Calculated properties

crystal; case; functional; remark; result
gas-phase ion-pair formation e⁻ + Se(tBu)Cl → Se(tBu)⁺ + Cl⁻ + e⁻; -; CCSD(T)//ωB97X-D3(BJ); not checked against measurements; thermodynamic threshold (T = 0 K) 7.62 eV
AlN; point defect Ni_i, chemical potentials referenced to the elemental phases; HSE06 hybrid DFT; "a lower state may be missing; a hybrid suits this metal reservoir poorly; not checked against measurements"; "formation energy (EF = Eg/2) 4.64 eV; favoured charge state with the Fermi energy at the middle of the band gap 1 e; E_f(q = +2, EF = E_VBM) -0.03 eV; E_f(q = +1, EF = E_VBM) 1.84 eV; E_f(q = 0, EF = E_VBM) 4.88 eV; E_f(q = -2, EF = E_VBM) 15.95 eV"